| crystal | case | method | remark | result |
|---|---|---|---|---|
| amorphous MoO3 with 4.1 OH per nm² (a model of molybdenum's native oxide), carrying the product of O-H* + Ru(acac)3 → O-Ru(acac)2* + Hacac | reaction Ru(acac)2* + H2 → RuH(acac)* + Hacac, cell footprint 1.46 nm² | r²SCAN+rVV10 | not checked against measurements; one patch of a glass that a learned potential made; the precursor's own reaction is doubtful | transition-state energy relative to the adsorbed state 1.43 eV; saddle-point energy relative to the isolated reactants 1.36 eV; reaction energy before product desorption, relative to the separated reactants 0.00 eV; reaction energy between isolated reactants and isolated products 2.08 eV; energy cost of desorbing the volatile by-product 2.07 eV |
| NH₂/H-terminated Si(100)-(2×1) (one of each per dimer, all NH₂ on the same side of the dimer row) | reaction Si-H* + Ru(EtCp)2 → Si-Ru(EtCp)* + EtCpH (Ru(EtCp)2 = bis(ethylcyclopentadienyl)ruthenium) at a full inhibitor layer of butanethiol (bound by BuSH + NH2* → C4H9S* + NH3; 3.4 per nm²), cell footprint 1.18 nm² | HSE06-D3(BJ)//r²SCAN+rVV10 | not checked against measurements | saddle-point energy relative to the isolated reactants 1.96 eV; transition-state energy relative to the adsorbed state 2.66 eV; reaction energy before product desorption, relative to the separated reactants 1.68 eV; reaction energy between isolated reactants and isolated products 1.16 eV |
| bare W(110) | reaction MoCl5 → MoCl4* + Cl* at a full inhibitor layer of butanal (bound by butanal → C4H7O* + ½ H2; 4.0 per nm²), less one molecule per cell,, 1.48 nm² cell, gas at 10 Pa | transition-state theory on optB88-vdW//r²SCAN+rVV10 | not checked against measurements; other bonds change too; the inhibitors move aside, over an unknown barrier; with estimated vibrations | Arrhenius activation energy referenced to the adsorbed state at 400 °C 0.83 eV; log10 of the rate constant from the adsorbed state in s⁻¹ at 400 °C 7.0; lg(k_rev/s⁻¹), T = 400 °C 12.6; log₁₀ of the forward reaction rate per surface site (s⁻¹) at 400 °C, back reaction ignored 4.1 |
| bare Co(0001) | reaction MoO2Cl2 → MoO2Cl* + Cl* at a full inhibitor layer of butylphosphonic acid (bound by BuPO3H2 → PC4H10O3* + ½ H2; 5.4 per nm²), 1.47 nm² cell, gas at 10 Pa | transition-state theory on optB88-vdW//r²SCAN+rVV10 | not checked against measurements; from a constrained structure, not a true saddle; the inhibitors move aside, over an unknown barrier; the top may be a constrained point on the way into the layer; with estimated vibrations | log10 of the rate constant from the adsorbed state in s⁻¹ at 400 °C -16.1 |
| bare amorphous Al₂O₃ substrate | tricarbonyl(trimethylenemethane)ruthenium adsorbed on a full inhibitor layer of aniline (bound by aniline → C6H6N* + H*; 2.7 per nm²), A = 1.11 nm², P = 10 Pa | transition-state theory on rev-vdW-DF2//r²SCAN+rVV10 | not checked against measurements; one patch of a glass that a learned potential made; with estimated vibrations | common logarithm of the fraction of sites occupied by the intact molecule at equilibrium at 250 °C, disregarding reactions -6.1 |
| amorphous HfO₂ with 6.7 OH per 100 Å² of surface | reaction O-H* + MoO2Cl2 → O-MoO2Cl* + HCl at a full inhibitor layer of bis(dimethylamino)dimethylsilane (bound by SiMe2(NMe2)2 + H* → SiC4H12N* + C2H7N; 1.7 per nm²), less one molecule per cell,, A = 1.19 nm², P = 10 Pa | transition-state theory on optB88-vdW//r²SCAN+rVV10 | not checked against measurements; one patch of a glass that a learned potential made; with estimated vibrations | E_a,des of the gaseous product at 400 °C (Arrhenius) 0.49 eV; log10(k_des/s⁻¹) of the gaseous product at 400 °C 12.0 |
| clean TiN (100) facet | reaction [C4H9S]* + GaCl3 → Cl* + [C4H9S]GaCl2 at a full inhibitor layer of butanethiol (bound by BuSH → C4H9S* + ½ H2; 5.6 per nm²), less one molecule per cell,, A = 1.78 nm², P = 10 Pa | transition-state theory on rev-vdW-DF2//r²SCAN+rVV10 | not checked against measurements; from a constrained structure, not a true saddle; in the adsorbed product the ligand only bridges to the surface; the reference layer relaxed to a lower form; the top may be a constrained point on the way into the layer; with estimated vibrations | log10 of the net rate per site in s⁻¹ at 150 °C, for this reaction in the absence of competing ones -3.6; log10 of the net rate per site in s⁻¹ at 250 °C, for this reaction in the absence of competing ones -3.0; log10 of the net rate per site in s⁻¹ at 350 °C, for this reaction in the absence of competing ones -2.5 |
| pristine Ru(0001) | reaction [C4H9S]* + SiH2(NEt2)2 → NEt2* + [C4H9S]SiH2(NEt2) (SiH2(NEt2)2 = bis(diethylamino)silane) at a full inhibitor layer of butanethiol (bound by BuSH → C4H9S* + ½ H2; 5.7 per nm²), cell footprint 1.57 nm² | r²SCAN+rVV10 | not checked against measurements; from a constrained structure, not a true saddle | saddle-point energy relative to the isolated reactants 6.52 eV; transition-state energy relative to the adsorbed state 7.13 eV |
| amorphous SiO₂ with 4.1 OH per 100 Å² of surface | dicarbonyl(methylcyclopentadienyl)(nitrosyl)molybdenum adsorbed on a full inhibitor layer of acetic acid (bound by AcOH + OH* → C2H3O2* + H2O; 3.4 per nm²), A = 1.45 nm², P = 10 Pa | transition-state theory on ωB97M-V//r²SCAN+rVV10 | not checked against measurements; one patch of a glass that a learned potential made; the slab has a lower form; with estimated vibrations | common logarithm of the fraction of sites occupied by the intact molecule at equilibrium at 250 °C, disregarding reactions -7.1 |
| amorphous TiO₂ with 4.1 OH per 100 Å² of surface | tetrakis(dimethylamido)titanium adsorbed on a full inhibitor layer of acetylacetone (enol) (bound by Hacac + OH* → C5H7O2* + H2O; 2.0 per nm²), cell footprint 1.46 nm² | r²SCAN+rVV10 | not checked against measurements; one patch of a glass that a learned potential made | molecular ΔE_ads (negative for binding) -1.06 eV |
| pristine Cu(111) | HfCl4 adsorbed on a full inhibitor layer of pinacolborane (bound by HBpin → BC6H12O2* + ½ H2; 2.7 per nm²), less one molecule per cell,, cell footprint 1.48 nm² | r²SCAN+rVV10 | not checked against measurements; the inhibitors move aside, over an unknown barrier | molecular ΔE_ads (negative for binding) -1.62 eV |
| uncovered cubic TaN(100) in a distorted form | reaction [C2H3O2]* + Ta(NMe2)5 → NMe2* + [C2H3O2]Ta(NMe2)4* (Ta(NMe2)5 = pentakis(dimethylamido)tantalum) at a full inhibitor layer of acetic acid (bound by AcOH → C2H3O2* + ½ H2; 5.2 per nm²), A = 1.54 nm², P = 10 Pa | transition-state theory on rev-vdW-DF2//r²SCAN+rVV10 | not checked against measurements; a structure isn't fully relaxed; from a constrained structure, not a true saddle; its electronic state is in doubt; the ideal slab's distortion is peculiar to this cell; with estimated vibrations | Arrhenius activation energy referenced to the adsorbed state at 250 °C 4.38 eV; log10 of the rate constant from the adsorbed state in s⁻¹ at 250 °C -32.0 |